Calculations on (Si2O)≡As in place of (Si2O)≡Si• near the HfSiO₄/Si(001) interface (depth 0.6 Å in the Si, lower (001) face against HfSiO₄, interface 2) with r2SCAN (remark: one site in one model; shallow levels aren't counted) yield a thermodynamically stable charge state across the entire band gap of Si of 0.00 e.
With transition-state theory on ωB97M-V//r2SCAN+rVV10, we obtain for the reaction NH3(g) → NH2* + H* (dissociative adsorption; NH2 goes to the B atom and H to the N atom) at two bonded surface atoms (bare B and bare N) on clean (101̄0)-oriented GaN surface (1.32 nm² surface cell) (remark: r2SCAN+rVV10 missed its lab check on barriers; a higher saddle may lie on the way; the adsorbed state is at another site) a log10 of the rate coefficient in s⁻¹ for crossing the barrier out of the adsorbed state at 700 °C of 3.8, a log10 of the rate coefficient in s⁻¹ for crossing the barrier out of the adsorbed state at 900 °C of 5.4 and a log10 of the rate coefficient in s⁻¹ for crossing the barrier out of the adsorbed state at 1100 °C of 6.6.
With rev-vdW-DF2//r2SCAN+rVV10, we obtain for HCl/m-HfO₂(1̄11) at a coverage of 5.3 HCl per nm², starting from the clean surface (1.31 nm² surface cell) (remark: a rebuilt layer, which a real surface needn't reach) a vacuum level shift relative to the unmodified surface, referenced to the electrostatic potential deep in the slab of 0.73 eV.
Calculations on an O atom (bonded to 2 Ga and 1 Zn; 2.75 Å from the defect) at an O vacancy holding one H (charge -1; as H on metal; the missing O was bonded to 2 Ga and 1 Zn; nearest metals Zn at 1.8 Å, Ga at 1.9 Å, Ga at 2.1 Å, Zn at 2.7 Å and Ga at 3.4 Å) in a-GaZnO (Ga:Zn = 1:2) with r2SCAN (remark: such values missed their lab check; a learned potential made the glass; metals trap two of the electrons, and in HSE06 such forms are almost never as stable as charge +1) yield a ¹⁷O NMR quadrupolar coupling parameter C_Q of 4.64 MHz and an asymmetry parameter η of the electric field gradient tensor of 0.84.
With PBEsol on HSE06 geometries, we obtain for a substitutional Ag impurity at the Al site in sapphire (aluminum oxide) (charge 0, spin 1, about C3 symmetry, nucleus: O with 3 Al at 1.84 to 1.99 Å and 1 Ag at 2.13 Å, 2.13 Å from the atom with the most spin, mean of 3 alike) a ¹⁷O hyperfine coupling (Axx + Ayy + Azz)/3 of -24.3 MHz, an anisotropic ¹⁷O hyperfine coupling constant b (A∥ = a + 2b) of -15.5 MHz, a ¹⁷O quadrupole coupling constant of 2.60 MHz and a site spin magnetisation (Voronoi-cell integration) of 0.183 electrons.
Calculations on the reaction cyclo[CH2CH2CHCHCHCHCHCH]* → cyclo[CH2CHCHCHCHCHCHCH]* + H* on Al/Cu-terminated η2-CuAl(001) (axes b < c < a) with rev-vdW-DF2 (remark: not checked against measurements) yield a surface reaction energy ΔE, each adsorbate in its own cell of 0.40 eV.
With r2SCAN, we obtain for an O atom (bonded to 1 In and 3 Zn; 2.72 Å from the defect) at an O vacancy holding two H (charge +2; as one H on metal and a hydroxyl; the missing O was bonded to 4 In; nearest metals In at 2.2 Å, In at 2.2 Å, In at 2.5 Å, Zn at 3.0 Å and In at 3.1 Å) in amorphous In-Ga-Zn oxide (In:Ga:Zn = 2:1:3) (remark: not checked against measurements; a learned potential made the glass; includes a lasting rearrangement of the glass; without the cell's charged background, about 0.2 eV higher per unit of positive charge; with the core hole its sign may differ) an initial-state O 1s binding energy relative to the average for oxygen in the defect-free film of 0.21 eV and a ΔEB(O 1s, initial state) with respect to the same site in the defect-free cell of 0.44 eV.
Calculations on P diffusing interstitially in orthorhombic titanium disilicide (TiSi₂) [Cmcm] (between jumps P replaces a lattice Si and forces it out, taken at the rate-limiting saddle for 3D migration, where P adjoins 5 Si and 4 Ti and host Si lies off the regular sites) with r2SCAN yield a P vibrational energy ħω (lowest of three modes, frozen host lattice) of 36 meV, a second-lowest of the three local vibrational mode energies of P (host atoms fixed) of 36 meV and a highest of the three localised-mode energies of phosphorus (frozen host) of 51 meV.
Calculations on one impact of a neutral 75 eV Ar atom on Cl-terminated Si(100)-(2×1) (one Cl per dimer atom) (normal incidence, aim point 0.1 Å from the highest-lying Si, line–atom distances 0.75 Å (Cl, 1.9 Å above top) and 0.10 Å (Si, at top), 0 K slab) with r2SCAN molecular dynamics (remark: not checked against measurements; one trajectory, not a mean) yield a reflected Ar kinetic energy of 1.41 eV, an Ar energy retention on reflection of 1.9 %, a kinetic energy of the Cl ejected from the front of 0.93 eV, an exit angle of the Cl ejected from the front (from the normal) of 52 degrees, an off-normal exit angle of the reflected Ar projectile of 40 ° and an angle through which the reflected Ar projectile is deflected from its original direction of 140 °.
With LAK on r2SCAN+rVV10 geometries, we obtain for 2H-WS2 (P63/mmc) with Cl on 1.56% of the S sites (5.7×10²⁰ cm⁻³) (bulk layered crystal, periodic array of neutral dopants, at the undoped r2SCAN+rVV10 lattice, site symmetry m, no spin-orbit coupling) (remark: not checked against measurements; another form is close in energy, and other methods may prefer it) a dopant scattering strength for electrons 0.01 eV from the band edge at scattering vector 1.14 Å⁻¹, as rms matrix element times cell volume of 59 eV Å³.
Calculations on an ordered monolayer of C6H6O (R-OH → RO* + H*, R = phenyl, H* on a surface anion) on bare tetragonal SrTiO3(001), SrO-ended (grafting density 4.95 molecules/nm², 3 per simulation cell) with rev-vdW-DF2 (remark: not checked against measurements) yield a SAM formation energy per molecule vs the unfunctionalized surface and gas-phase precursor (negative if exothermic) of -1.64 eV and a reaction energy per unit area relative to the uncoated surface and gas-phase molecules (negative = favorable) of -8.1 eV/nm².
With DD-r2SCAN, we obtain for the H–vacancy complex (Hᵢ–V_C) in 4H-silicon carbide (at a hexagonal (h) C lattice site, total spin moment 0 μB in the +3 charge state and 1 μB in the +2 charge state, a metastable rather than ground state in the +3 charge state) (remark: one charge is never the lowest (negative U)) a mass-weighted atomic displacement between the relaxed +3 and +2 charge states of 1.43 amu^½ Å and a largest single-atom relaxation between charge states +3 and +2 of 0.74 Å.
Calculations on the etch step (*O)3Si(OH) + HF(g) + H2O(g) → (*O)3SiF + H2O(g) + H2O(g) (HF replacing OH, with H2O as the proton's relay) on amorphous SiO₂ carrying 2.1 O-bound trimethylsilyl groups and 2.1 OH on each square nanometer (at the Si atom initially coordinated to four O atoms at 1.60, 1.61, 1.62 and 1.65 Å, breaking the 1.62 Å bond, 1.45 nm² supercell) with transition-state theory on HSE06-D3(BJ)//r2SCAN+rVV10 with a CCSD(T) cluster correction (remark: r2SCAN+rVV10 missed its lab check on barriers; one patch of a glass that a learned potential made; one site of one small amorphous model; the products lie above the transition state) yield a common logarithm of the rate coefficient in s⁻¹ for crossing the barrier from the adsorbed state at 25 °C of -4.8, a common logarithm of the rate coefficient in s⁻¹ for crossing the barrier from the adsorbed state at 250 °C of 2.0 and a common logarithm of the rate coefficient in s⁻¹ for crossing the barrier from the adsorbed state at 600 °C of 5.6.
With DD-RSH-CAM, we obtain for a substitutional Sr impurity at the Al site in alpha-aluminium fluoride [R3̄c] (remark: this charge state isn't settled) a nearest-neighbour Sr–F distance, charge state 0 of 2.20 Å, a displacement of Sr from the lattice site in charge state 0 of 0.38 Å, a nearest-neighbour Sr–F distance, charge state -1 of 2.21 Å and a displacement of Sr from the lattice site in charge state -1 of 0.01 Å.
With HSE06 on r2SCAN geometries, we obtain for an O atom (bonded to 1 In and 2 Ga at 1.81 to 2.20 Å) in amorphous oxide with a metal composition of In:Ga:Zn = 2:3:1 (defect-free quenched configuration #4) (remark: such values missed their lab check; a learned potential made the glass) a ¹⁷O NMR quadrupolar coupling parameter C_Q of 5.67 MHz.
Calculations on Al on Zr's site next to C on O's site in monoclinic ZrO2 [P21/c] (charge +2, spin 1/2, on the O site with 3 Zr at a mean 2.09 Å, about C1 symmetry, nucleus: C with 2 O at 1.34 to 1.38 Å, 1 Al at 1.94 Å and 1 Zr at 2.63 Å, part of the defect and with the most spin) with DD-PBE0 on HSE06 geometries yield an A_iso(¹³C) of 50.9 MHz, a dipolar ¹³C hyperfine coupling constant T (A∥ = a_iso + 2T) of 52.2 MHz and a site spin magnetisation (Voronoi-cell integration) of 0.514 electrons.
Calculations on an ordered monolayer of the phosphonic acid C8H19O3P (R-PO(OH)2 → RPO3* + H2, R = octyl) on (111) face of bare silver with rev-vdW-DF2 (remark: this kind of calculation missed its lab check) yield a most stable coverage by energy per molecule (among 3.47, 3.97 and 4.63) of 3.47 molecules/nm².
With r2SCAN, we obtain for defect complex of an oxygen vacancy and an added hydrogen atom near the a-HfO₂/a-SiO₂ heterointerface (0.8 angstroms inside the SiO₂ (amorphous) from interface 1) (remark: one site in one model; includes a wider rearrangement of the stack; not checked against measurements) an EB, positive when bound, relative to interstitial H 4.0 Å deep in amorphous SiO₂, EF = E_CBM of amorphous HfO₂ of 0.48 eV.
Calculations on an anatase-phase TiO₂/HfO₂ superlattice with (100) interfaces (alternating 3 and 1 cation layers, stress-free, space group P21/m) with PBEsol (remark: not checked against measurements) yield a lowest optical phonon frequency at q = 0 (48-atom cell, no non-analytic correction) of 40 1/cm and a highest optic-mode wavenumber at the Brillouin-zone centre (cell of 48 atoms, LO–TO splitting omitted) of 861 1/cm.
Calculations on an O atom (bonded to 2 In and 1 Ga at 1.90 to 2.16 Å) in amorphous oxide with a metal composition of In:Ga:Zn = 3:2:1 (defect-free quenched configuration #4) with r2SCAN (remark: such values missed their lab check; a learned potential made the glass) yield a ¹⁷O NMR quadrupolar coupling parameter C_Q of 3.87 MHz and an asymmetry parameter η of the electric field gradient tensor of 0.49.
With HSE06-D3(BJ) on r2SCAN+rVV10 geometries, we obtain for a bilayer of PtSSe (Se-Pt-S from the bottom) on PtSe2 midway between AbC AbC and AbC BcA stacking (sites lettered from the bottom, anions in capitals, strained to a common lattice) (remark: not checked against measurements) a change in electrostatic potential from the bottom vacuum to the top vacuum of -751.8 mV.
Calculations on an O atom (of a hydroxyl; neighbours Zn at 2.07 Å (which has 4 O), Zn at 2.07 Å (4 O), Zn at 2.07 Å (4 O); H at 0.987 Å; 0.99 Å from the defect) at interstitial H (charge +1; as a hydroxyl; nearest metals Zn at 2.3 Å, Zn at 2.3 Å, Zn at 2.6 Å, Zn at 2.9 Å and In at 3.0 Å) in a-InZnO (In:Zn = 1:1) with r2SCAN with a full core hole (remark: such values missed their lab check; a learned potential made the glass) yield an O K-edge XAS onset shift vs. the same atom in the defect-free structure of 1.75 eV and an O K-edge XAS spectral centroid relative to that of the same atom in the absence of the defect of 0.91 eV.
Calculations on the band of the antisymmetric Si-C stretch of CH3 bonded to Si (mixed with the rock of CH3 bonded to Si; 2 modes per cell) at the reacting site after the step O-H* + SiMe3(NMe2) → O-SiMe3* + HNMe2 on O-capped TiN(111), 1 ML O at next-layer N sites, H on one O in three (cell area 0.9 nm²) with PBEsol (remark: such values missed their lab check in r2SCAN+rVV10; an idealized termination; the product may have lower forms) yield an intensity-weighted ⟨ν̃_harm⟩ of 664 1/cm.
Calculations on Cl in an interstitial position in hexagonal tungsten carbide (WC) [P6̄m2] (minimum-energy configuration, Cl_C plus kicked-out C, Cl coordination 6 W + 9 C, off-lattice host C) with r2SCAN yield a shortest Cl-W interatomic distance of 2.33 Å, a shortest Cl-C interatomic distance of 2.84 Å and an off-center displacement of Cl from the vacancy at the nearest ideal C site of 0.05 Å.
With ωB97M-V/SMD//B3LYP-D4, we obtain for HF₂⁻-induced rupture of the Ge–Ge bond in the model SiGe cluster Ge(SiH₃)₂(OH)-GeH₃ in water (3 extra explicit H2O, [etchant] = 1 M, direct route, no adduct) (remark: this method missed its lab check; the change with temperature is unreliable; ωB97M-V's barriers for Ge and SiGe are far above those from measured etch rates) a log10 k (Eyring, per bond, k in s⁻¹, 80 °C, 1 M etchant) of -7.3.
Calculations on CuPd [Pm-3m] (in shear on (110) along [1-11], other stresses relaxed) with r2SCAN yield a stored elastic energy under 1.4% shear deformation of 0.2 meV per atom and a stored elastic energy under 3.5% shear deformation of 1.3 meV per atom.
Calculations on SiH₂Cl₂* → SiHCl₂* + H* on I-precovered, Si-terminated Mo₃Si(110) (5.9 I/nm²) (surface cell area 1.35 nm²) with harmonic transition-state theory on rev-vdW-DF2 (remark: this method missed its lab check on clean surfaces' barriers; an adsorbed state may be short-lived) yield a log10 of the forward rate constant in s⁻¹ at 200 °C of 1.3, a log10 of the forward rate constant in s⁻¹ at 300 °C of 3.1, a log10 of the forward rate constant in s⁻¹ at 400 °C of 4.4 and a log10(k_rev/s⁻¹) at 300 °C, per site at unit coverages of 12.4.
Calculations on the reaction Ta(CH3)3(NH)Cl2* → Ta(CH3)3Cl2* + NH* on N-terminated ε-TaN(10-11) with harmonic transition-state theory on r2SCAN+rVV10//rev-vdW-DF2 (remark: the same calculation in rev-vdW-DF2 missed its lab check on barriers; no saddle, and the path may rise further) yield a log10 of the forward rate constant in s⁻¹ at 200 °C of -8.3, a log10 of the forward rate constant in s⁻¹ at 300 °C of -4.5, a log10 of the forward rate constant in s⁻¹ at 400 °C of -1.9 and a log10(k_rev/s⁻¹) at 300 °C, per site at unit coverages of -15.0.
Calculations on orthorhombic Lu₂Ni₂Al [Immm] ((001) single crystal, transport along [100], fully diffuse surface scattering (p = 0)) with r2SCAN + a Boltzmann size-effect model (remark: not checked against measurements; its bulk resistivity comes from a calculation that missed its lab check) yield a square-wire resistivity at 295 K and 5 nm linewidth of 19.3 uOhm cm, a square-wire resistivity at 295 K and 10 nm linewidth of 14.9 uOhm cm and a square-wire resistivity at 295 K and 20 nm linewidth of 12.6 uOhm cm.
Calculations on the reaction Ir(hfac)(CO)2* + H* → Ir(CO)2* + Hhfac* on Ir(211) (Hhfac: hexafluoroacetylacetone (enol), hfac: hexafluoroacetylacetonate) with RPBE//rev-vdW-DF2 (remark: the path may rise further; only an estimate, as no saddle converged) yield an Ea relative to separately adsorbed reactants of 1.22 eV.
With DD-PBE0 on HSE06 geometries, we obtain for the Y–Li complex (Y_Al–Li_Al) in wurtzite aluminum nitride [P6₃mc] (charge -1, spin 1/2, about Cs symmetry, nucleus: N with 3 Al at 1.82 to 1.84 Å and 1 Li at 1.95 Å, 3.08 Å from the atom with the most spin, mean of 2 alike) an isotropic ¹⁴N hfcc of 5.45 MHz, a nitrogen-14 anisotropic hyperfine parameter (A∥ − a)/2 of 3.31 MHz and a site spin magnetisation (Voronoi-cell integration) of 0.062 electrons.
With r2SCAN, we obtain for the F-43m InSb host with tin incorporated at 3.12% of the antimony lattice positions (4.5×10²⁰ cm⁻³) (periodic dopants (q = 0), undoped r2SCAN+rVV10 cell) (remark: not checked against measurements) a mean normal strain (εxx + εyy + εzz)/3 on freeing the cell of -0.004 %, a linear lattice strain per unit dopant concentration of -0.08 Å^3 and a computed ΔEg from dopant-induced strain only of 0.001 eV.